Simulation summary

With AM05, we obtain for Bi_W (site 1 of 2) in TaW2MoP4 [P3m1, trigonal] (1-in-8 replacement) (remark: doubtful: it includes the strain energy of another functional's geometry) an energy of substitution of 5.38 eV.